DFT (PBEsol) run on trigonal TiV8 (P-3m1) finished: bulk modulus B_0 = 182 GPa
r2SCAN meta-GGA run on cubic Fe4GaS8 (F-43m) finished: bulk modulus B_0 = 70 GPa